Computed values

We ran hybrid DFT (HSE06) on the point defect Cr_Si in β-Si₃N₄ (charge 0, spin 1, about Cs symmetry, nucleus: Cr with 4 N at 1.79 to 1.84 Å, part of the defect and with the most spin) (remark: transition-metal guests' couplings missed their lab check; the orbital term is left out, and may be large) and found that its ⁵³Cr principal hyperfine coupling constant (smallest in magnitude) is 12.0 MHz, its ⁵³Cr A-tensor principal component of second-largest magnitude is 18.8 MHz, its largest-magnitude principal HFCC A_ii(⁵³Cr) is 30.3 MHz and its core-electron part of the ⁵³Cr isotropic HFCC is 52.5 MHz. When the point defect Cr_Si in 4H-SiC (4H polytype, charge +1, spin 1/2, on the hexagonal site of Si, about C1 symmetry, nucleus: Cr with 4 C at 1.89 to 1.90 Å, part of the defect and with the most spin) is calculated with hybrid DFT (HSE06) (remark: transition-metal guests' couplings missed their lab check; the orbital term is left out, and may be large), the ⁵³Cr principal hyperfine coupling constant (smallest in magnitude) is 10.6 MHz, the ⁵³Cr A-tensor principal component of second-largest magnitude is -22.2 MHz, the largest-magnitude principal HFCC A_ii(⁵³Cr) is 59.4 MHz and the core-electron part of the ⁵³Cr isotropic HFCC is 69.2 MHz. When the point defect Cr_Zn in ZnO (charge +2, spin 1, about C3v symmetry, nucleus: Cr with 4 O at 1.78 to 1.79 Å, part of the defect and with the most spin) is calculated with hybrid DFT (HSE06) (remark: transition-metal guests' couplings missed their lab check; the orbital term is left out, and may be large), the ⁵³Cr principal hyperfine coupling constant (smallest in magnitude) is 19.9 MHz, the ⁵³Cr A-tensor principal component of second-largest magnitude is 24.4 MHz, the largest-magnitude principal HFCC A_ii(⁵³Cr) is 24.4 MHz and the core-electron part of the ⁵³Cr isotropic HFCC is 52.4 MHz.